DFT results

| formula | symmetry | case | method | remark | equilibrium interstitial diffusion activation energy Q in the Ni-rich limit, measured from its lowest-energy site [eV] | equilibrium interstitial diffusion activation energy Q in the Si-rich limit, measured from its lowest-energy site [eV] |
|---|---|---|---|---|---|---|
| NiSi | Pnma | dissolved Li, rich limits set by the pure elements or spontaneous vacancies, ignoring other compounds | r2SCAN meta-GGA | not checked against measurements | 3.39 | 2.45 |